| crystal | symmetry | system | functional | remark | result |
|---|---|---|---|---|---|
| Cu₆SbAsSe₈ | Amm2 | - | HSE06 | - | DOS within ~0.4 eV of EF 0.335 states/eV per atom |
| Au9AgIn2 | P4/mmm | neutral Ag-on-Au antisite (site 3 of 4), 24-atom cell | HSE06 | - | DOS within ~0.4 eV of EF 0.257 states/eV per atom |
| Al₂PAs | R3̄m | neutral vacancy on the As sublattice (V_As), 32-site supercell | HSE06 | - | DOS within ~0.4 eV of EF 0.173 states/eV per atom |
| Mg2InBi | Pmmn | Hg substituting for In, 1 in 8 | HSE06 | - | DOS within ~0.4 eV of EF 0.400 states/eV per atom |
| GaPd₃Ca₂ | R3̄m | - | WC | - | DOS within ~0.4 eV of EF 0.388 states/eV per atom |
| Al₆Ga₂Ag₃ | R3̄m | Al-site Pb (Pb_Al) (next to 9 Al and 3 Ga), 1 out of 24 | r²SCAN | doubtful | DOS within ~0.4 eV of EF 0.314 states/eV per atom |
| In₃U | Pm3̄m | In-site Ga (Ga_In), 1 out of 24 | r²SCAN | - | DOS within ~0.4 eV of EF 0.491 states/eV per atom; net μ_spin per cell 0.000 μB |
| Al₁₆Ni₇Ti₆ | Fm3̄m | Ni-site Co (Co_Ni) (site 1 of 2), 1 out of 7 | r²SCAN+rVV10 | - | DOS within ~0.4 eV of EF 0.381 states/eV per atom |
| Cu₇LaO₁₂ | Im3̄ | - | r²SCAN | - | DOS within ~0.4 eV of EF 0.379 states/eV per atom |
| Al₃Pt₁₂Nb | P4/mmm | neutral vacancy on the Al sublattice (V_Al) (site 2 of 2), 32-site supercell | r²SCAN | - | DOS within ~0.4 eV of EF 0.552 states/eV per atom |
| SnCu₃ | P6₃/mmc | Cu-site Re (Re_Cu), 1 out of 18 | HSE06 | - | DOS within ~0.4 eV of EF 0.273 states/eV per atom |
| GeSi₈C₃ | Pmm2 | - | r²SCAN | - | DOS within ~0.4 eV of EF 0.080 states/eV per atom |
| GaAgSc₂ | Fm3̄m | Ga-site Pt (Pt_Ga), 1 out of 8 | HSE06 | - | DOS within ~0.4 eV of EF 0.463 states/eV per atom |
| 1T-palladium ditelluride | - | Pd-site Ni (Ni_Pd), 1 out of 9 | TM | - | DOS within ~0.4 eV of EF 0.472 states/eV per atom |
| Ga₆IrRuBa₂ | Fm3̄m | Ga-site Hg (Hg_Ga), 1 out of 24 | MS0 | - | DOS within ~0.4 eV of EF 0.387 states/eV per atom |
| tungsten diarsenide | C2/m | W-site Sn (Sn_W), 8.33% Sn doping | HSE06 | - | DOS within ~0.4 eV of EF 0.310 states/eV per atom |
| In₃Au₂PtY₃ | P31m | neutral H interstitial (Hᵢ), 27-site supercell | HSE06 | - | DOS within ~0.4 eV of EF 0.360 states/eV per atom |
| Re₄ZrHf | P6₃mc | - | LDA | - | DOS within ~0.4 eV of EF 0.921 states/eV per atom |
| NiCuZn₄Se₈ | F4̄3m | - | PBEsol | - | DOS within ~0.4 eV of EF 0.737 states/eV per atom |
| Al₄Ag | I4/mmm | Ag-site Pd (Pd_Ag), 1 out of 5 | WC | doubtful | DOS within ~0.4 eV of EF 0.325 states/eV per atom |
| Ni5GaAs | P4/mmm | - | LDA | - | DOS within ~0.4 eV of EF 0.447 states/eV per atom |
| Sc2Ga2Al | P4/mbm | - | r²SCAN | - | DOS within ~0.4 eV of EF 0.449 states/eV per atom |
| nine-layer rhombohedral barium ruthenate | - | - | HSE06 | - | DOS within ~0.4 eV of EF 0.354 states/eV per atom |
| Hf2ZrSn2Se10 | P-1 | Sb substituting for Se (next to 1 Hf and 2 Sn), 1 in 20 | rVV10 | - | DOS within ~0.4 eV of EF 0.195 states/eV per atom |